{"compound": "GaS/Sb2Te3 van der Waals heterostructure", "method": "HSE06 with r2SCAN's spin-orbit shift", "calculated lower sheet's gap [eV]": 0.718, "calculated upper sheet's gap [eV]": 3.30}
{"compound": "Pbcn FeAl3Si2(001) on Fm-3m Cu(110), fit 2", "method": "r2SCAN+rVV10", "work of separation [J/m²]": 3.60, "shortest distance across [Å]": 2.20, "contact potential [eV]": 0.0249}